Calculated properties

Crystal  Space group  Theory  Result
Co5 Ga4 W1  P4/mmm  DFT (r2SCAN)  W 5d orbital occupancy per atom 5.0; barycentre of the filled part of the W 5d band referenced to the Fermi energy -3.22 eV; Co 3d orbital occupancy per atom 7.9; barycentre of the filled part of the Co 3d band referenced to the Fermi energy -2.29 eV; Ga 4s orbital occupancy per atom 1.0; barycentre of the filled part of the Ga 4s band referenced to the Fermi energy -7.98 eV
In1 N2 P1 Zr4  P$\bar{6}$m2  DFT (r2SCAN)  P 3p orbital occupancy per atom 3.8; barycentre of the filled part of the P 3p band referenced to the Fermi energy -3.60 eV; N 2p orbital occupancy per atom 4.1; barycentre of the filled part of the N 2p band referenced to the Fermi energy -5.37 eV
Cl4 F2 Rb2 Tc1  C2/m  r2SCAN+rVV10  F 2p orbital occupancy per atom 5.6; centroid of the occupied F 2p PDOS (E$_{VBM}$ = 0) -3.77 eV
Cu1 Ir1 Y2  P2$_1$/m  DFT (r2SCAN)  Y 4d orbital occupancy per atom 2.0; barycentre of the filled part of the Y 4d band referenced to the Fermi energy -2.34 eV; Ir 5d orbital occupancy per atom 8.2; barycentre of the filled part of the Ir 5d band referenced to the Fermi energy -2.57 eV; Cu 3d orbital occupancy per atom 9.7; barycentre of the filled part of the Cu 3d band referenced to the Fermi energy -3.27 eV
F6 K3 V1  C2/m  r2SCAN+U  K 3p orbital occupancy per atom 6.0; centroid of the occupied K 3p PDOS (E$_{VBM}$ = 0) -12.98 eV; V 3d orbital occupancy per atom 2.9; centroid of the occupied V 3d PDOS (E$_{VBM}$ = 0) -2.38 eV; F 2p orbital occupancy per atom 5.7; centroid of the occupied F 2p PDOS (E$_{VBM}$ = 0) -4.56 eV
Cl4 Nb1 O1 Rb1  C2  r2SCAN+rVV10  Rb 4p orbital occupancy per atom 6.0; centroid of the occupied Rb 4p PDOS (E$_{VBM}$ = 0) -8.37 eV; Nb 4d orbital occupancy per atom 2.8; centroid of the occupied Nb 4d PDOS (E$_{VBM}$ = 0) -2.87 eV; O 2p orbital occupancy per atom 4.6; centroid of the occupied O 2p PDOS (E$_{VBM}$ = 0) -2.56 eV
F6 Mn1 Zn1  P$\bar{3}$1c  r2SCAN+U  Zn 3d orbital occupancy per atom 9.9; centroid of the occupied Zn 3d PDOS (E$_{VBM}$ = 0) -2.47 eV; Mn 3d orbital occupancy per atom 4.6; centroid of the occupied Mn 3d PDOS (E$_{VBM}$ = 0) -3.47 eV; F 2p orbital occupancy per atom 5.6; centroid of the occupied F 2p PDOS (E$_{VBM}$ = 0) -2.17 eV
Hf1 N1 Sn1 Zr1  P$\bar{6}$m2  DFT (r2SCAN)  Sn 5p orbital occupancy per atom 2.7; barycentre of the filled part of the Sn 5p band referenced to the Fermi energy -3.65 eV; N 2p orbital occupancy per atom 4.0; barycentre of the filled part of the N 2p band referenced to the Fermi energy -5.79 eV
K4 O5 Se2 V2  C2/m  DFT (r2SCAN)  K 3p orbital occupancy per atom 6.0; centroid of the occupied K 3p PDOS (E$_{VBM}$ = 0) -13.14 eV; V 3d orbital occupancy per atom 3.1; centroid of the occupied V 3d PDOS (E$_{VBM}$ = 0) -3.97 eV; O 2p orbital occupancy per atom 4.8; centroid of the occupied O 2p PDOS (E$_{VBM}$ = 0) -3.51 eV
Cu1 Ga4 Ni5  P4/mmm  DFT (r2SCAN)  Ga 4p orbital occupancy per atom 2.4; barycentre of the filled part of the Ga 4p band referenced to the Fermi energy -4.75 eV
gamma′-tetrairon nitride  -  DFT (r2SCAN)  Fe 3d orbital occupancy per atom 6.6; barycentre of the filled part of the Fe 3d band referenced to the Fermi energy -3.01 eV; N 2p orbital occupancy per atom 4.4; barycentre of the filled part of the N 2p band referenced to the Fermi energy -6.92 eV
CsAgYBr5  C2/c  r2SCAN+rVV10  Cs 5p orbital occupancy per atom 6.0; centroid of the occupied Cs 5p PDOS (E$_{VBM}$ = 0) -6.96 eV; Ag 4d orbital occupancy per atom 9.9; centroid of the occupied Ag 4d PDOS (E$_{VBM}$ = 0) -1.90 eV; Y 4d orbital occupancy per atom 1.7; Br 4p orbital occupancy per atom 5.5